Q: What does rev-vdW-DF2 give for Ru(0001) with adsorbed SO₂ and no other surface species or termination layer (coverage 0.99 × 10¹⁴ cm⁻², molecular state)?
A: The shortest S_ads–Ru_surf bond distance is 2.36 Å.

Q: What does DD-PBE0 on r2SCAN geometries give for an extra Na atom in borophosphosilicate glass with three B and two P to 14 Si (charge +1, mean over cells) (remark: not checked against measurements; the glass is a bond-switching model)?
A: The activation barrier for moving 10 Å from the ground-state site is 1.40 eV.

Task: estimate the ωB97M-V/SMD//B3LYP-D4 result for the aqueous cleavage of the Si-O bond of Si(OSiH3)2(OCH3)-OSiH3 (a cluster model of SiO2) by HF with H3O⁺ (3 further explicit waters, etchant at 1 mol/L, its parts already together, associative path) (remark: this method missed its lab check; the change with temperature is unreliable).
Answer: activation free energy at 80 °C (largest rise from the reactants or any earlier minimum) 73.1 kJ mol⁻¹ and base-10 logarithm of the per-bond Eyring rate in s⁻¹ at 80 °C and a pre-associated etchant concentration of 1 mol L⁻¹ 2.1

Task: estimate the harmonic transition-state theory on r2SCAN+rVV10//rev-vdW-DF2 result for the reaction (CH3)2NNH2* → CH3N(CH2)NH2* + H* on Mo(110) precovered with 1.8 CH2CHCHCH2 per nm² (1.12 nm² cell) (remark: the same calculation in rev-vdW-DF2 missed its lab check on clean surfaces' barriers; any barrier to entering the layer is left out; may be too fast, as any rise to the separated fragments isn't counted).
Answer: log10 of the unblocked reaction probability per gas-surface encounter at 300 °C (no blocking by the layer) 0.0

Q: What does DFT-HSE06 give for Os₃Sn₇ (space group #229) (relaxed using the r2SCAN functional)?
A: The ballistic-limit conductance per cross-sectional area, current crossing the (001) plane is 0.313 ×10¹⁵ S/m², the ballistic-limit conductance per cross-sectional area, current crossing the (110) plane is 0.311 ×10¹⁵ S/m² and the ballistic-limit conductance per cross-sectional area, current crossing the (111) plane is 0.314 ×10¹⁵ S/m².

Task: estimate the r2SCAN+rVV10 result for SiH(NMe2)3 adsorbed on amorphous HfO2 with 6.7 OH per nm² (coverage 0.84 × 10¹⁴ cm⁻², molecular state) (remark: one small patch, and a learned potential made the glass).
Answer: q_ads (Bader, net) 0.05 e and vacuum level shift upon adsorption -0.38 eV

Q: What does rev-vdW-DF2 on r2SCAN+rVV10 geometries give for the reaction B-N + H2 → B-H + H-N of one molecule with one B-N bond in amorphous sp² network of BN (single reaction site picked for a low TS: breaking bond 1.48 Å, first shell of attacked B 3 N, first shell of leaving N 3 B, angles to the bond at leaving atom 102° and 143°) (remark: not checked against measurements; the glass is a bond-switching model)?
A: The energy of the pre-reaction complex relative to the gas-phase molecule and the bare glass is -0.19 eV.

Q: What does LAK on r2SCAN geometries give for an O atom (bonded to 2 In, 1 Ga and 1 Zn; 2.99 Å from the defect) at interstitial H (charge +1; as a hydroxyl; nearest metals Ga at 2.3 Å, Ga at 2.3 Å, Zn at 2.4 Å, Zn at 2.5 Å and In at 2.6 Å) in In-Ga-Zn oxide (amorphous, 2:2:1 metal atomic ratio) (remark: such values missed their lab check; a learned potential made the glass; includes a lasting rearrangement of the glass)?
A: The C_Q (e²qQ/h) of ¹⁷O is -1.85 MHz.

Q: What does PBEsol ΔSCF on HSE06 geometries give for a Si atom (bonded to 4 O at 1.60 to 1.63 Å; 3.0 Å from the defect's centre; 5.7 Å into the amorphous SiO2 from the interface) at a Si dangling bond (backed by three O) (charge 0; spin moment 1 μB; 3.3 Å into the amorphous SiO2 from the interface) in a stack of model structure 4 for the SiO₂-on-Si(001) system (remark: atoms' shifts narrowly missed their lab check; one small model of the interface; the frozen core made Si's shifts 12% too large in test molecules; includes this model's interface dipole)?
A: The initial-state term of the Si 2p XPS chemical shift, measured from the mean peak position within the Si layer of the defect-free model is 1.24 eV and the screening contribution to the Si 2p binding-energy shift with respect to the average inside the silicon without the defect is 2.27 eV.

Q: What does r2SCAN ΔSCF give for a Ga atom (neighbours O at 1.84, 1.89 and 1.90 Å; H at 1.56 Å; nearest metal Ga at 3.03 Å; 1.56 Å from the defect) at an O vacancy holding one H (charge +1; as H on metal; the missing O was bonded to 3 Ga; nearest metals Ga at 1.9 Å, Ga at 2.2 Å, Ga at 2.3 Å, Ga at 3.3 Å and Ga at 3.7 Å) in amorphous Ga2O3 (remark: not checked against measurements; a learned potential made the glass; without the cell's charged background, about 0.2 eV higher per unit of positive charge)?
A: The XPS chemical shift ΔEb of the Ga 2p level relative to its mean in the defect-free film is 0.28 eV.

Q: What does rev-vdW-DF2//r2SCAN+rVV10 give for the etch step (*Si)3SiCl + HCl(g) → (*Si)2SiCl2 + *SiH (HCl breaking the Si-Si back bond) on Si(111) capped by a monolayer of H, one on each topmost Si (cell area 1.15 nm²) (remark: not checked against measurements)?
A: The reactant adsorption energy before reaction (negative means binding) is -0.18 eV.

Q: What does DFT-r2SCAN give for a Ga atom (bonded to 4 O; 3.33 Å from the defect) at an O vacancy holding two H (charge +2; as one H on metal and a hydroxyl; the missing O was bonded to 2 In and 1 Ga; nearest metals Ga at 1.9 Å, In at 2.0 Å, In at 2.3 Å, Ga at 3.3 Å and Zn at 3.6 Å) in melt-quenched amorphous InGaZnO₄ (quench rate 3 K/ps) (remark: not checked against measurements; a learned potential made the glass; without the cell's charged background, about 0.2 eV higher per unit of positive charge; with the core hole its sign may differ)?
A: The initial-state gallium 1s core-electron binding energy minus its mean value in the film without defects is -0.02 eV and the Ga 1s binding energy shift in the initial-state approximation, relative to the same atom without the defect is -0.08 eV.